First-principles data

monoclinic potassium gallium hydride KGaH in C2/m, Ba at the K position (Ba_K), substitution level 1/24 by DFT (PBEsol) (remark: doubtful) => substitution energy -0.56 eV